When ordered Sc0.5In0.5N (C2, No. 5) is calculated with PBE, the average volume per atom is 12.3 Å³ per atom.